Calculated properties

CsVSSe2 (P-1, triclinic), (100) face, film thickness 10.9 Å by HSE12 => largest spin moment on one atom 1.655 μB
Ba2TbSbO6 (Fm-3m, cubic), (110) face, film thickness 6.0 Å by DFT-r2SCAN => largest spin moment on one atom 5.843 μB